First-principles data

According to r²SCAN, the Ti₃Rh (001) surface (space group Cmcm) (slab thickness = 13.1 Å) has an electronic density of states near the Fermi level (within about 0.2 eV) of 1.051 states/eV per atom.
According to GGA-PBEsol, the GdRu₂B₂ (001) surface (space group Fddd) (slab thickness = 4.9 Å) has an electronic density of states near the Fermi level (within about 0.2 eV) of 0.489 states/eV per atom, a spin polarisation in the vicinity of the Fermi level of 1.80 % and a maximum local spin moment of 6.918 μB.
According to GGA-PBEsol, a thin film exposing the (111) face of NbW (with a thickness of about 7 Å) has an electronic density of states near the Fermi level (within about 0.2 eV) of 1.088 states/eV per atom.
At the GGA-PBEsol level, the V₂Mo (110) surface (space group I4/mmm) (slab thickness = 6.4 Å) shows an electronic density of states near the Fermi level (within about 0.2 eV) of 1.296 states/eV per atom.
At the OFR2 level, PtB (space group P-3m1) shows an electronic density of states near the Fermi level (within about 0.2 eV) of 0.095 states/eV per atom.
According to r²SCAN, a thin film exposing the (001) face of Ti₃SiC (around 12 Å in thickness, indices relative to the ordered structure's axes) has an electronic density of states near the Fermi level (within about 0.2 eV) of 0.773 states/eV per atom.
At the r²SCAN level, the (110) surface of Li2CaGe (space group Fm-3m) (9.3 Å film) shows an electronic density of states near the Fermi level (within about 0.2 eV) of 0.039 states/eV per atom.
According to DFT-LDA, the Ba₅Ca (010) surface (space group Amm2) (slab thickness = 4.3 Å) (remark: doubtful: the cells may differ in a second way, such as a distortion that only some of them made, so their differences needn't come from the stated change) has an electronic density of states near the Fermi level (within about 0.2 eV) of 1.172 states/eV per atom.
At the DFT-LDA level, an isolated sheet of copper dibromide (CuBr₂) (space group C2/m) (3 monolayers) shows an electronic density of states near the Fermi level (within about 0.2 eV) of 0.698 states/eV per atom.
At the r²SCAN level, the Heusler VNi₂Ga (110) surface (slab thickness = 6.1 Å) shows an electronic density of states near the Fermi level (within about 0.2 eV) of 1.086 states/eV per atom.
At the HSE06+D3(BJ) level, an isolated sheet of NiSeS (space group R3̄m) (2 monolayers) shows an electronic density of states near the Fermi level (within about 0.2 eV) of 0.378 states/eV per atom.
At the r2SCAN+rVV10 level, the La₂PtAl (112̄0) surface (space group R3m) (slab thickness = 13.6 Å) shows an electronic density of states near the Fermi level (within about 0.2 eV) of 0.818 states/eV per atom.
According to r²SCAN, the V₂Sn (101) surface (space group I4/mmm) (slab thickness = 12.1 Å) has an electronic density of states near the Fermi level (within about 0.2 eV) of 0.877 states/eV per atom.
According to GGA-PBEsol, the Sc₃CoIn₂ (110) surface (space group P4/mmm) (slab thickness = 6.7 Å) has an electronic density of states near the Fermi level (within about 0.2 eV) of 1.054 states/eV per atom and a maximum local spin moment of 0.000 μB.
According to optB88-vdW, the Ta₅Cu (110) surface (space group C2/m) (slab thickness = 12.8 Å) has an electronic density of states near the Fermi level (within about 0.2 eV) of 0.946 states/eV per atom.
At the DFT-LDA level, CoPtCu₂ (space group P4mm) shows an electronic density of states near the Fermi level (within about 0.2 eV) of 0.702 states/eV per atom, a Fermi-surface average of vF of 3.554 10⁵ m/s, a spin polarisation in the vicinity of the Fermi level of -44.86 % and a maximum local spin moment of 1.546 μB.
At the HSE level, Co₅CuGa₄ (space group P4/mmm) (remark: doubtful: the run may have ended in a false, metastable or unconverged electronic or spin state) shows an electronic density of states near the Fermi level (within about 0.2 eV) of 0.311 states/eV per atom, a spin polarisation in the vicinity of the Fermi level of -13.06 % and a maximum local spin moment of 1.803 μB.
According to vdW-DF2, the Y₃FeAg (010) surface (space group P2₁/m) (slab thickness = 3.8 Å) has an electronic density of states near the Fermi level (within about 0.2 eV) of 0.808 states/eV per atom.
At the DFT-LDA level, a thin film exposing the (110) face of Au₂Al (~8 Å thick, outermost Al replaced by Ga) (remark: doubtful) shows an electronic density of states near the Fermi level (within about 0.2 eV) of 0.325 states/eV per atom.
At the HSE level, SrY₄Se₅ (space group C2/m) shows an electronic density of states near the Fermi level (within about 0.2 eV) of 0.337 states/eV per atom.
At the SG4 level, a thin film exposing the (112̄0) face of YHf₂N₃ (≈10-Å-thick layer with the outermost Y substituted by La, indices in the ordered crystal's lattice basis) shows an electronic density of states near the Fermi level (within about 0.2 eV) of 0.436 states/eV per atom.
According to HSEsol, the (111) surface plane of columbium (Nb) (space group Fd3̄m) (slab thickness = 15.4 Å) (remark: doubtful) has an electronic density of states near the Fermi level (within about 0.2 eV) of 0.615 states/eV per atom.
According to MS1, the (100) surface plane of chromium diphosphide (CrP₂) (space group C2/m) (slab thickness = 10.6 Å) has an electronic density of states near the Fermi level (within about 0.2 eV) of 0.336 states/eV per atom.
At the rMS-RPBEl level, the Sc₆PtCu₅ (010) surface (space group Cmmm) (slab thickness = 20.5 Å) shows an electronic density of states near the Fermi level (within about 0.2 eV) of 0.727 states/eV per atom.
At the HSE level, AgAl (space group Fd-3m) shows an electronic density of states near the Fermi level (within about 0.2 eV) of 0.254 states/eV per atom.
At the SOGGA level, WCo₂Al (space group P4/mmm) shows an electronic density of states near the Fermi level (within about 0.2 eV) of 0.462 states/eV per atom and a Fermi-surface average of vF of 3.928 10⁵ m/s.
According to r²SCAN, TaAu (space group P4/mmm) has an electronic density of states near the Fermi level (within about 0.2 eV) of 0.609 states/eV per atom and a Fermi-surface average of vF of 6.723 10⁵ m/s.
At the r2SCAN+SOC level, Y₃Au₄Ga₂ (space group C2/m) shows an electronic density of states near the Fermi level (within about 0.2 eV) of 0.482 states/eV per atom.
At the r2SCAN+D3(BJ) level, HfZrVS₆ (space group R3) shows an electronic density of states near the Fermi level (within about 0.2 eV) of 0.378 states/eV per atom, a spin polarisation in the vicinity of the Fermi level of 93.36 % and a maximum local spin moment of 1.178 μB.
According to r2SCAN+rVV10, the WAlO₄ (010) surface (space group Cmmm) (slab thickness = 6.6 Å) has an electronic density of states near the Fermi level (within about 0.2 eV) of 0.401 states/eV per atom.
According to HSE, a (001) film of Li2CuSn2 (about 10 Å thick) has an electronic density of states near the Fermi level (within about 0.2 eV) of 0.436 states/eV per atom.
According to GAM, the CoPdZn₂ (110) surface (space group P4/mmm) (slab thickness = 8.2 Å) has an electronic density of states near the Fermi level (within about 0.2 eV) of 0.863 states/eV per atom, a spin polarisation in the vicinity of the Fermi level of -55.55 % and a maximum local spin moment of 1.669 μB.